| compound | symmetry | system | theory | remark | CBM effective mass [m₀] |
|---|---|---|---|---|---|
| CaMgZn2Se4 | Amm2 | - | DFT-r2SCAN | - | 0.20 |
| W3Mo2S5Se5 | Cm | sheet, 2 layers | HISS | - | 0.35 |
| monoclinic Bi1 Ga2 Mg4 N8 Sb1 | Pm, No. 6 | - | GLLB-SC | - | 0.20 |
| orthorhombic As1 Sb1 Si1 Zn1 | I2_12_12_1, No. 24 | - | DFT-r2SCAN | - | 0.09 |
| Sr8BiSb3O2 | Amm2 | - | DFT-r2SCAN | - | 0.24 |
| monoclinic Cu2 Ga2 S2 Se3 Zn1 | Cm, No. 8 | - | DFT-PBEsol | doubtful: the gap is so narrow that the bands may be inverted | 0.07 |
| monoclinic Sn1 Te4 Y2 | C2/m, No. 12 | - | rev-vdW-DF2 | - | 0.28 |
| monoclinic Al3 Ga1 In2 N7 Y1 | Cm, No. 8 | - | mBJ | - | 0.31 |
| cubic As1 Ba1 Cu1 | P2_13, No. 198 | - | DFT-PBEsol | - | 0.55 |
| monoclinic Al1 Cl6 Co1 | C2, No. 5 | - | HLE17 | doubtful | 5.14 |
| tetragonal Cs1 F1 I1 | I4/mmm, No. 139 | - | DFT-PBEsol | - | 0.86 |
| triclinic Cr1 F6 Ge2 | P-1, No. 2 | free-standing 2D crystal, 1L nanosheet | r²SCAN+rVV10 | doubtful | 4.89 |
| monoclinic F2 O6 Sc1 Se2 Y1 | Pm, No. 6 | - | DFT-r2SCAN | - | 2.25 |
| orthorhombic Ba3 Ge2 Mg1 | Ibam, No. 72 | - | DFT-HSE06 | - | 0.28 |
| trigonal Cu2 In1 La1 O4 | P-3m1, No. 164 | - | DFT-r2SCAN | - | 0.48 |
| triclinic Cu1 Li1 Mg1 S1 Si1 Te3 | P1, No. 1 | - | DFT-PBEsol | doubtful | 0.35 |